DFT results

According to rSCAN, monoclinic Al8AsP3Sb4 in C2, no. 5 (remark: doubtful: it includes the strain energy of another functional's geometry) has an energy of mixing ΔE_mix (reference states: Al2AsSb and Al2PSb, both in space group I-42d) of 1.394 meV/atom.